K3BiS3 (P2_13, no. 198) / r²SCAN + SOC / r2SCAN band gap with spin-orbit coupling 2.53 eV
Li2BaGeS4 (I-42m, no. 121) / r²SCAN + SOC / valence-band spin-splitting energy 0.00 meV / spin splitting ΔCB 0.00 meV
La6Co2Au (Immm, no. 71) / r2SCAN / Bader partial charge averaged over La sites 0.80 e / Bader partial charge averaged over Co sites -1.45 e / Bader partial charge averaged over Au sites -1.89 e
ZrPd14Au (P4/mmm, no. 123) / r2SCAN / imaginary part of the dielectric constant due to interband transitions at 3 eV 12 / imaginary part of the dielectric constant due to interband transitions at 5 eV 6.0
BaCuTe2 (P4/nmm, no. 129) / r²SCAN+rVV10 / electronic density of states N(EF) with SO coupling 0.19 per eV per atom
Ni9ZnSn2 (P4/mmm, no. 123) / r2SCAN / volume per atom 12.1 Å3/atom
Na4HgBr4 (I4/m) / r²SCAN+rVV10 shifted to the HSE06 gap / no(589 nm) 1.79 / refractive index nc at 589 nm 1.75
KNaTeO4 (P2_1/m, no. 11) / r²SCAN + SOC / valence-band spin-splitting energy 0.00 meV / k-linear spin-splitting coefficient of the valence band 0.00 eV Å / spin splitting ΔCB 0.00 meV / conduction-band spin-splitting constant α 0.00 eV Å
CaNiSi2 (Cmcm, no. 63) / r2SCAN / modulus of rigidity (G) 59.0 GPa / elastic modulus (E) 148 GPa / Poisson's ratio ν 0.26 / theoretical density 3.86 g/cm^3 / bulk modulus (K) 100 GPa / universal anisotropic index 0.31
LaCuTeS (R-3m, no. 166) / r²SCAN+rVV10 / slope of Eg versus pressure 2.3 meV/GPa / calculated change in band gap per unit volumetric strain -0.15 eV / calculated hydrostatic deformation potential of the lowest direct gap (dE/d ln V) -0.22 eV / bulk modulus (K) 63.0 GPa
CrSi (P4/nmm, no. 129) / r2SCAN / bulk modulus B0 229 GPa
BiIrF8 (P21/m) / r²SCAN+rVV10 / volume per atom 14.3 Å3/atom
HfPt4Al3 (R-3m, no. 166) / r2SCAN / Bader partial charge averaged over Hf sites 1.93 e / Bader partial charge averaged over Pt sites -2.10 e / Bader partial charge averaged over Al sites 2.16 e
Mo5NiIr4 (P4/mmm, no. 123) / r2SCAN / Mo 4d partial density of states at the Fermi level per eV per Mo atom 0.65 / Ni 3d partial density of states at the Fermi level per eV per Ni atom 0.83 / Ir 5d partial density of states at the Fermi level per eV per Ir atom 0.37
Sr2Mg4InGe3 (P-4m2, no. 115) / r2SCAN / unscreened plasma frequency 3.83 eV / Fermi-surface rms average of vF 7.53 ×10⁵ m/s / ρ·λ 30.6 ×10⁻¹⁶ Ω m² / smallest principal plasma frequency 0.74 eV / Drude plasma energy (maximum over directions) 4.66 eV / ρλ product along the best axis 21.0 ×10⁻¹⁶ Ω m²
ScMg3Ag2 (Pmc2_1, no. 26) / r2SCAN / modulus of rigidity (G) 21.9 GPa / elastic modulus (E) 58.3 GPa / Poisson's ratio ν 0.33 / theoretical density 4.57 g/cm^3 / bulk modulus (K) 56.5 GPa / universal anisotropic index 1.1